Computed values

* Mn at the Σ13 (320)[001] symmetric tilt grain boundary in fcc Cu, one solute atom per 0.69 nm²: RPBE (remark: the same calculation in r2SCAN missed its lab check) segregation energy from a substitutional site in bulk Cu (negative if bound) (most stable site) -0.28 eV